Simulation summary

ordered Si2.5Ge0.5N4 (Pm), +3% equibiaxial strain in (001) by GLLB-SC -> theoretical direct gap E_g,dir 5.765 eV
ordered In0.5Ga0.5P (P3m1) by GGA-PBE -> theoretical direct gap E_g,dir 0.491 eV [measured: In0.5Ga0.5P (alloy, F-43m): band gap 1.9 eV (298 K, direct, random alloy (disordered Ga/In))]
ordered Sc0.25In0.25Al0.5N (P3m1), -1% equibiaxial strain in (10-10) by HSE -> theoretical direct gap E_g,dir 2.721 eV
ordered MgSn0.5Si0.5N2 (I-4), +2% equibiaxial strain in (001) by GGA-PBEsol -> theoretical direct gap E_g,dir 2.368 eV